Computed values

| Formula | Symmetry | Case | Method | Remark | Result | expt. |
|---|---|---|---|---|---|---|
| SnC | Fm-3m | (001) surface, 9.5 Å film | PBEsol | doubtful | N(E) within ~0.2 eV of EF 0.423 states/eV per atom | - |
| rock-salt CaS | - | (001) facet, slab thickness = 5.6 Å | HSE06 | - | ionization energy 5.53 eV | - |
| Hf3S2Se2Te2 | #5 | - | r2SCAN+D3(BJ) | - | avg. distance from Hf to its 6 NNs 2.698 Å | - |
| WSSe | #164 | sheet, 4-layer-thick film | PBE+D3(BJ) | - | cleaving energy 0.62 J m⁻² | - |
| hexagonal GdCl3 | - | - | PBEsol | - | magnetic moment 1.75 μB/atom | saturation moment per atom = 1.75 μB |
| BAlAsSb | #160 | (11-20) facet, slab thickness = 3.9 Å | PBEsol | - | ionization energy 5.36 eV | - |
| Zn2Ge2AsP3 | #5 | - | r2SCAN+D3(BJ) | - | V/N 20.2 A^3/atom | - |
| Cs3KPd2Cl8 | #69 | - | PBEsol | - | formation energy per atom -1.44 eV/atom | - |